Within transition-state theory on ωB97M-V//r²SCAN+rVV10 (no better than guessing on published processes), the initial uptake of Si2Cl6 with no inhibitor on Si(100)-(2×1) surface with two H per dimer (one on each atom) versus an amorphous SiO2 surface with 4.1 OH sites per nm² (p_precursor = 10 Pa) (remark: r2SCAN+rVV10 missed its lab check on sticking probabilities; first steps on ideal surfaces, not a film's selectivity; one patch of a glass that a learned potential made; the limits are for a further step that takes 1 s or no time; the slab has a lower form; this approach missed its lab check on selectivity; uptake on SiO2 may be too low) is found to have a lower-limit uptake-rate ratio of hydrogen-passivated silicon to SiO2 at 250 °C (log10 scale) of -12.4, a lower-limit uptake-rate ratio of hydrogen-passivated silicon to SiO2 at 400 °C (log10 scale) of -9.4, a lower-limit uptake-rate ratio of hydrogen-passivated silicon to SiO2 at 550 °C (log10 scale) of -7.5, a log₁₀ of the H-terminated Si to SiO2 uptake-rate ratio at 250 °C (upper limit) of -9.0, a log₁₀ of the H-terminated Si to SiO2 uptake-rate ratio at 400 °C (upper limit) of -6.8 and a log₁₀ of the H-terminated Si to SiO2 uptake-rate ratio at 550 °C (upper limit) of -5.3.